DFT results

Calculations on the C_{B}–v_{N} center in zinc-blende BN (charge +1, spin 1/2, about C3v symmetry, nucleus: B with 4 N at 1.56 Å, 3.7 Å from the atom with the most spin, mean of 3 alike) with hybrid DFT (HSE06) (remark: in a test radical the isotropic part was over 25% off the all-electron value) yield a smallest-magnitude principal value of the ¹¹B hyperfine tensor of 2.44 MHz, a principal ¹¹B hyperfine coupling constant with the second-largest absolute value of 2.67 MHz, a ¹¹B principal hyperfine component A_zz (largest in magnitude) of 4.39 MHz and a core polarisation term of the ¹¹B isotropic HFCC of -0.10 MHz.